DFT results

ωB97M-V//ωB97X-D3(BJ) run on gas-phase dissociative ionization e⁻ + MoCp(allyl)(CO)2 → MoCp(allyl)(CO) + CO⁺ + 2 e⁻ (remark: not checked against measurements; a ground state's spin is unsure) finished: thermochemical threshold Eth(0 K) = 16.10 eV
r²SCAN+rVV10 run on α-quartz SiO2(0001) with 9.7 geminal silanols per nm², etch step (*O)2Si(OH)2 + HBr(g) → (*O)2SiBr(OH) + H2O(g) (HBr replacing OH), 1.44 nm² cell finished: Bader charge of the reacting Si atom in the activated complex = 3.21 e, Bader charge of the reacting O atom in the activated complex = -1.22 e, Bader charge of the reacting Br atom in the activated complex = -0.70 e, Bader charge of the reacting H atom in the activated complex = 0.59 e
HSE06 run on wurtzite cadmium selenide (space group P6_3mc), Zr-on-Cd substitution finished: minimum Zr–Se interatomic distance in charge state +2 = 2.55 Å, off-center displacement of Zr (charge state +2) = 0.03 Å
HISS run on Si dangling bond (backed by two N and one O) with added OH near the interface of Si4O5N2 on Si(001), at a depth of 1.9 Å in amorphous Si4O5N2 from interface 1 (remark: one site in one model; the site was built around H, so may be tight; a lower structure may be missing; not checked against measurements) finished: passivation reaction energy (negative if exothermic) exchanging atoms with O2 molecules and H2 molecules (Fermi level at mid-gap of Si) = -4.92 eV, reaction energy ΔE of defect + H2O → passivated defect + 1/2 H2 (Fermi level at Si midgap, negative when exothermic) = -2.16 eV